DFT results

Within r²SCANh, inverse spinel NiFe2O4 (space group Imma) is found to have an energy gap at the r²SCANh level of 1.97 eV and a difference between the direct and fundamental band gaps (r2SCANh) of 0.32 eV.